Simulation summary

With N12-SX, we obtain for tantalum replacing gold in Au3Cu (Pm-3m) (sublattice concentration 1/24) a DOS within ~0.4 eV of EF of 0.292 states/eV per atom.